DFT results

With r²SCAN+U+rVV10, we obtain for FePdCl6 (C2/c) an effective mass of electrons along the crystallographic b axis of 6.6 m_e and an electron effective mass m* along a direction tilted 2° from the reciprocal axis a* of 27 m_e.